First-principles data

indium(II) telluride (InTe) (space group P-6m2), +1.5% biaxial strain in the (0001) plane, other dimensions held by PET-OMat-S+D3(BJ) (machine-learned potential) -> energy relative to the unstrained cell 3.420 meV/atom, mean in-plane stress, positive in tension 0.990 GPa
wurtzite aluminium nitride (space group P63mc), +3% uniaxial strain along [11-20], other dimensions held by MEAM (force field) -> energy relative to the unstrained cell 8.438 meV/atom, uniaxial stress, positive in tension 8.088 GPa
Sc4InN5 (space group R-3m), -1.5% uniaxial strain along [11-20] by DFT (PBEsol) -> energy relative to the unstrained cell 3.175 meV/atom, uniaxial stress, positive in tension -5.776 GPa
RuNiSnSi (space group Pmn21), +2.4% biaxial strain in the (100) plane by PET-MAD-S 1.6 (machine-learned potential) -> energy relative to the unstrained cell 10.51 meV/atom, mean in-plane stress, positive in tension 4.143 GPa